reduced-density amorphous InGaZnO₄ (ρ = 5.24 g cm⁻³), O atom (bonded to 1 In and 2 Ga at 1.85 to 2.09 Å), quenched sample no. 5, free of defects
functional: LAK on r²SCAN geometries
remark: such values missed their lab check; a learned potential made the glass
¹⁷O C_Q: 4.96 MHz